First-principles data

At the r2SCAN+rVV10 level, TiCoAl (space group Cmcm) shows a density of states within about 0.4 eV of the Fermi level of 0.711 states/eV per atom.

At the WC level, Sr2Pd4GeBi3 (space group P-4m2) shows a density of states within about 0.4 eV of the Fermi level of 0.505 states/eV per atom.

According to PBEsol, CaNi2In2 (space group I4/mmm) has a density of states within about 0.4 eV of the Fermi level of 0.631 states/eV per atom.

At the HISS level, Hf2Co6B (space group P4/mmm) (remark: doubtful: it relaxed to a cell whose proportions differ from the given one's by over 8%) shows a density of states within about 0.4 eV of the Fermi level of 0.198 states/eV per atom, a spin polarisation near the Fermi level of 57.07 % and a largest spin moment on one atom of 1.857 μB.

At the r2SCAN+rVV10 level, a tellurium substitutional on sulfur (Te_{S}) (site 1 of 2) in Hf2TaS4Se2 (space group P-3m1) (25% Te) shows a density of states within about 0.4 eV of the Fermi level of 0.329 states/eV per atom.

According to r2SCAN, AgAu5Zn3Ga6 (space group P-62m) (close pair) has a density of states within about 0.4 eV of the Fermi level of 0.344 states/eV per atom and an interaction energy of the pair (negative for attraction) of 0.048 eV.

According to LDA, a neutral P-on-Se antisite in Ti4C2PSe (space group P-6m2) (32-atom cell) has a density of states within about 0.4 eV of the Fermi level of 0.471 states/eV per atom.

At the r2SCAN level, Ir12Ni3Ru (space group Immm) shows a density of states within about 0.4 eV of the Fermi level of 1.114 states/eV per atom and an energy of mixing from Ir3Ni and Ir3Ru in the I4/mmm structure of 5.970 meV/atom.

According to GAM, Au3In2Bi (space group Cmcm) has a density of states within about 0.4 eV of the Fermi level of 0.377 states/eV per atom.

At the OFR2 level, a lead substitutional on indium (Pb_{In}) in AuAg2In (space group P4/mmm) (1 in 8) shows a density of states within about 0.4 eV of the Fermi level of 0.318 states/eV per atom.

According to r2SCAN, La2Ru3Ni (space group R-3m) (remark: doubtful: the average over energy may be far from the value at the Fermi level itself, and can even change the other way) has a density of states within about 0.4 eV of the Fermi level of 0.835 states/eV per atom.

At the HSE06 level, a palladium substitutional on iridium (Pd_{Ir}) in Ti2Ir2Au (space group P4/mbm) (1 in 12) shows a density of states within about 0.4 eV of the Fermi level of 0.429 states/eV per atom.

According to r2SCAN, Fe3GaAl (space group R-3m) has a density of states within about 0.4 eV of the Fermi level of 0.518 states/eV per atom, a spin polarisation near the Fermi level of -36.54 % and a largest spin moment on one atom of 2.247 μB.

According to PBEsol, a nickel substitutional on platinum (Ni_{Pt}) (site 1 of 4) in V2Pt9Ag (space group P4/mmm) (1 in 18) has a density of states within about 0.4 eV of the Fermi level of 1.025 states/eV per atom, a spin polarisation near the Fermi level of 22.00 % and a largest spin moment on one atom of 0.462 μB.

According to LDA, a neutral palladium monovacancy (V_{Pd}) (site 1 of 5) in Y3Pd12Ag (space group P4/mmm) (32-atom cell) has a density of states within about 0.4 eV of the Fermi level of 0.710 states/eV per atom.

At the r2SCAN+SOC level, a selenium substitutional on antimony (Se_{Sb}) in LaYSbBi (space group R3m) (1 in 7) shows a density of states within about 0.4 eV of the Fermi level of 0.171 states/eV per atom.

According to PBEsol, La2Fe2In (space group P4/mbm) has a density of states within about 0.4 eV of the Fermi level of 1.028 states/eV per atom, a spin polarisation near the Fermi level of -28.49 % and a largest spin moment on one atom of 1.808 μB.

At the vdW-DF-cx level, Sr2MgAu4Ge3 (space group C222) shows a density of states within about 0.4 eV of the Fermi level of 0.400 states/eV per atom.

At the HSE06 level, a neutral copper antisite on the titanium site (Cu_{Ti}) in ZrTiPd2Cu2Al2 (space group P-4m2) (32-atom cell) shows a density of states within about 0.4 eV of the Fermi level of 0.354 states/eV per atom.

At the mBEEF level, Mn substituting for Co (next to 4 Co and 4 Ir) in IrCo2Ga (space group F-43m) (25% Mn) shows a density of states within about 0.4 eV of the Fermi level of 0.452 states/eV per atom, a spin polarisation near the Fermi level of -19.08 %, a net spin moment of the cell of 9.349 μB and a largest spin moment on one atom of 3.606 μB.

According to SOGGA, Ir2Zn2B (space group P4/mbm) has a density of states within about 0.4 eV of the Fermi level of 0.331 states/eV per atom.

According to HISS, an oxygen substitutional on nitrogen (O_{N}) (site 5 of 5) in Hf6Zr2CN7 (space group Pmmm) (1 in 14) has a density of states within about 0.4 eV of the Fermi level of 0.230 states/eV per atom.

According to LAK, InSb2AlAs4 (space group I-4) has a density of states within about 0.4 eV of the Fermi level of 0.380 states/eV per atom.

According to HSE06, a sodium substitutional on niobium (Na_{Nb}) in L10 NbIr (1 in 16) has a density of states within about 0.4 eV of the Fermi level of 0.665 states/eV per atom.